Calculated properties

trigonal TlMnAsI6 in P312 | PET-OMat-S (machine-learned potential) | elastic constant C44: 5.50 GPa | isotropic Poisson ratio (VRH): 0.300 | v_L (polycrystal): 2.063 km/s | isotropic aggregate V_S: 1.102 km/s | elastic Debye temperature θ_D: 105.5 K
rhombohedral MgScPd4Sn2 in R-3m, (11-20) surface plane, 4.6 Å film | r2SCAN+SOC (remark: doubtful: it includes the strain energy of another functional's geometry) | surface energy: 1.04 J m-2
orthorhombic InAu2Sb in Pmmn | GGA-PBEsol | ΔH_f: -0.16 eV atom⁻¹
VSi2O6 in C2/c | r²SCAN | smallest interatomic separation: 1.605 Å
Cs2Te3 in Immm | GGA-PBEsol | theoretical largest eigenvalue gap in the neighborhood of the Fermi level: 0.632 eV | theoretical highest occupied to lowest unoccupied eigenvalue gap: 0.632 eV
triclinic ScHf5N5 in P-1 | MS1 | electronic DOS in a window of about ±0.4 eV centered on the Fermi energy: 0.310 states/eV per atom
monoclinic In6GaN2As5 in Cm, Ti substituting for In (site 2 of 6), 1 in 18 | r2SCAN+rVV10 | electronic DOS in a window of about ±0.4 eV centered on the Fermi energy: 0.131 states/eV per atom | spin polarization near the Fermi level: 19.16 % | total magnetic moment per cell: 0.237 Bohr magnetons | maximum spin magnetic moment on a single atom: 0.209 Bohr magnetons
SrPb2F6 in Immm, (001) surface, 6.2 Å film | GGA-PBEsol | EA: 2.19 eV
monoclinic SnGe4S2Te3 in Cm, neutral Te-site vacancy (site 1 of 3), 30-atom cell | HSE | theoretical highest occupied to lowest unoccupied eigenvalue gap: 0.000 eV
monoclinic iron difluoride in C2/m, (110) surface plane, 12.0 Å film | GGA-PBEsol (remark: not the ground state) | surface energy: 0.30 J m-2
monoclinic HgZn5Se3Te3 in Cm, neutral Se-site vacancy (next to 2 Hg and 2 Zn), 36-atom cell, from the pure elements | r²SCAN | defect formation energy: 1.92 eV
orthorhombic La3Ir3Ga2 in Cmcm, (010) surface plane, 11.8 Å film | HSE | electronic DOS in a window of about ±0.2 eV centered on the Fermi energy: 0.401 states/eV per atom
monoclinic Rb2ThSnS4 in P2/m, neutral S-site vacancy (next to 1 Sn and 2 Th), 32-atom cell, from the pure elements | rMS-RPBEl (remark: doubtful: it includes the strain energy of another functional's geometry) | defect formation energy: 4.03 eV
monoclinic SrIn2I4 in C2/m, (001) surface plane, 16.4 Å film | SevenNet-0 (machine-learned potential) | surface energy: 0.03 J m-2
tetragonal Sn2TiO4 in P42/mbc, Ir substituting for Sn, 1 in 8 | GGA-PBEsol | substitution energy E_sub: 4.37 eV
tetragonal Pd12InSb3 in P4/mmm, Cd substituting for Sb (site 1 of 2), 1 in 6 | LDA (VWN) | electronic DOS in a window of about ±0.4 eV centered on the Fermi energy: 0.377 states/eV per atom
hexagonal Ca5P3H in P63/mcm, neutral interstitial Ar, 36-atom cell, from the pure elements | HSE (remark: doubtful: it includes the strain energy of another functional's geometry) | defect formation energy: 3.83 eV
tetragonal Ti4MoNi in P4/mmm | GGA-PBEsol | volume per atom: 14.9 Å^3/atom
rhombohedral Ca2Pd3Ag in R-3m, neutral Ag-site vacancy, 24-atom cell, from the pure elements | vdW-DF2 (remark: doubtful: it includes the strain energy of another functional's geometry) | defect formation energy: 0.38 eV
Na5HCl4 in R-3m, (11-20) surface, 5.8 Å film | GGA-PBEsol | EA: 1.77 eV
tetragonal FePt2Au in P4/mmm, (110) surface plane, 5.9 Å film | PBEsol+DMFT | theoretical energy band gap: 0.00 eV
trigonal InGa3P3Sb in P3m1, (11-20) surface plane, 4.0 Å film | HISS+SOC | theoretical lowest direct band-gap energy E_dir: 2.628 eV
rhombohedral In3Al2P3Sb2 in R3m | PET-OMat-S+D3(BJ) (machine-learned potential) | frequency of the lowest Γ-point optical mode (negative values denote imaginary frequencies): 27.81 1/cm
HfCoAl2 in Cmcm, (001) surface, 16.5 Å film | r²SCAN | electron work function: 4.04 eV
Ca2Pd4InSb3 in P-4m2, neutral Sb-on-Ca antisite, 30-atom cell | HISS | electronic DOS in a window of about ±0.4 eV centered on the Fermi energy: 0.365 states/eV per atom
tetragonal RaAgSF in P4/nmm, (100) surface plane, 8.6 Å film | HISS+SOC | EA: 2.08 eV
monoclinic scandium sesquiselenide in P21/m, (010) surface plane, 7.6 Å film | LDA | valence band maximum below the vacuum level: 6.16 eV
hexagonal ZrPo in P63/mmc, (10-10) surface plane, 9.8 Å film | r2SCAN+SOC (remark: doubtful: it includes the strain energy of another functional's geometry) | surface energy: 0.54 J m-2
PtTeCl2, neutral Pt vacancy in a sheet, 32-atom cell | r2SCAN+D3(BJ)-ATM (remark: doubtful) | valence band maximum below the vacuum level: 6.63 eV
rhombohedral CaTlSCl in R3m, atomically thin sheet, 2 layers | rev-vdW-DF2 | average nearest-neighbor distance: 2.809 Å | thickness between the outermost atoms: 12.80 Å | average layer spacing d_avg: 8.003 Å
tetragonal Mg2Pt in I4/mcm, (101) surface plane, 14.7 Å film | rMS-RPBEl | electron work function: 3.74 eV
theta-tantalum(III) nitride, Re substituting for Ta, 1 in 18 | GGA-PBEsol | electronic DOS in a window of about ±0.4 eV centered on the Fermi energy: 0.156 states/eV per atom